First-principles data

DFT (r2SCAN) run on monoclinic SrCr2O5 (P2_1/m) finished: bulk modulus = 75 GPa
MACE-MPA-0+D3(BJ) (machine-learned potential) run on monoclinic CsNaZnS2 (C2/c), uniaxial strain ε = -1.5% along [100] finished: ΔE vs. the undeformed cell = 0.335 meV per atom, uniaxial stress σ (positive in tension) = -0.284 GPa
mTASK run on orthorhombic Ba2CdSb2 (Cmc2_1) finished: hole effective mass m_h* harmonically averaged over directions = 0.325 mₑ
HSE06+D3 run on triclinic C10H10Cl2CdN6O2 (P-1), (001) biaxial strain, ε = -1.2% finished: longest H–neighbour distance in the first coordination sphere = 1.083 Å